First-principles data

1. Zn₂HgCdS₄ (Cm, monoclinic): GGA-PBEsol lowest zone-center optical phonon frequency (negative if imaginary) 28.98 cm^-1
2. AlIn₆As₆Sb (R3m, rhombohedral), under an applied pressure of 4 GPa: PET-MAD-S 1.6 (machine-learned potential) lowest zone-center optical phonon frequency (negative if imaginary) 22.02 cm^-1
3. Ga₂Ni₄ScY (P-6m2, hexagonal): SevenNet-l3i5 (machine-learned potential) lowest zone-center optical phonon frequency (negative if imaginary) 75.59 cm^-1
4. GaAuS₂ (I-42d, tetragonal): HSE06 hybrid DFT lowest zone-center optical phonon frequency (negative if imaginary) -33.13 cm^-1
5. monoclinic NiP2 (C2/c), +1.5% biaxial strain in the (010) plane: PET-OMat-S (machine-learned potential) lowest zone-center optical phonon frequency (negative if imaginary) 118.5 cm^-1
6. CoPtO₂ (R-3m, rhombohedral), (0001)-plane biaxial strain: +1.2%: GGA-PBEsol lowest zone-center optical phonon frequency (negative if imaginary) 161.4 cm^-1
7. GaCdZr₄ (I422, tetragonal), -1% [110] uniaxial strain: r2SCAN meta-GGA lowest zone-center optical phonon frequency (negative if imaginary) 89.34 cm^-1
8. Hg₄Cd₂STe₅ (P3m1, trigonal), ε = +1.5% along [1-100], all other strain components zero: Stillinger-Weber (force field) lowest zone-center optical phonon frequency (negative if imaginary) 20.59 cm^-1
9. Al₂Ni₃Mo (P4/mmm, tetragonal): GGA-PBEsol lowest zone-center optical phonon frequency (negative if imaginary) 130.0 cm^-1
10. AuMgO₂ (C2/m, monoclinic): MACE-MPA-0 (machine-learned potential) lowest zone-center optical phonon frequency (negative if imaginary) -115.3 cm^-1
11. Ni₂FeMn₃ (P4/mmm, tetragonal), ε_biax = +3% in the (110) plane, all other strains zero: SevenNet-l3i5 (machine-learned potential) (remark: doubtful: it relaxed to a cell whose proportions differ from the given one's by over 8%) lowest zone-center optical phonon frequency (negative if imaginary) 91.36 cm^-1
12. RbLiTeCl6 (P312): r2SCAN meta-GGA lowest zone-center optical phonon frequency (negative if imaginary) 45.77 cm^-1, average ε_∞ 2.938, directionally averaged long-wavelength refractive index 1.714, extraordinary minus ordinary refractive index -0.131
13. CsCl-type AlIr, -2.25% [001] uniaxial strain: r2SCAN meta-GGA lowest zone-center optical phonon frequency (negative if imaginary) 298.6 cm^-1
14. Au₂ThRb₂Te₄ (C2/m, monoclinic): GGA-PBEsol lowest zone-center optical phonon frequency (negative if imaginary) 16.54 cm^-1
15. AlSb (F-43m), +1.5% shear strain between [110] and [001]: DFT-LDA lowest zone-center optical phonon frequency (negative if imaginary) 314.7 cm^-1
16. AlCoVLi (F-43m, cubic), (001)-plane biaxial strain: -2.4%: HSE06 hybrid DFT lowest zone-center optical phonon frequency (negative if imaginary) 225.3 cm^-1